First-principles data

Q: What does DFT (r2SCAN) give for VIr4Co3 (space group I4/mmm) (remark: doubtful)?
A: The density of states within about 0.2 eV of the Fermi level is 0.809 states/eV per atom, the spin polarisation near the Fermi level is -14.33 %, the shear modulus (Hill average) is 146.8 GPa, the Young's modulus (Hill average) is 357.4 GPa, the elastic constant C11 is 369.1 GPa and the elastic constant C12 is 172.0 GPa.

Q: What does hybrid DFT (HSE06) give for LuScSi (space group #139)?
A: The density of states within about 0.2 eV of the Fermi level is 0.681 states/eV per atom.

Task: estimate the DFT (r2SCAN) result for HfCo6Sn (space group #123).
Answer: density of states within about 0.2 eV of the Fermi level 0.657 states/eV per atom, spin polarisation near the Fermi level -28.03 % and largest spin moment on one atom 1.637 μB

Task: estimate the r2SCAN+rVV10 result for Cr2TaZrC4 (space group #10) (constrained to the Cr2TaNbC4 lattice).
Answer: density of states within about 0.2 eV of the Fermi level 0.349 states/eV per atom, spin polarisation near the Fermi level 52.46 % and largest spin moment on one atom 2.193 μB